DFT results

According to r²SCAN+rVV10, Janus monolayer PbGeS₂ of SnS type with Ge–S in the top sublayer and Pb–S in the bottom sublayer (energy-minimized from a polar starting model) (remark: not checked against measurements; another form is lower than the polar one) has a shortest Pb-S distance (Pb with 5 neighbors) of 2.65 Å, a longest Pb-S distance (Pb with 5 neighbors) of 3.13 Å, a shortest Ge-S distance (Ge with 5 neighbors) of 2.40 Å and a longest Ge-S distance (Ge with 5 neighbors) of 3.40 Å.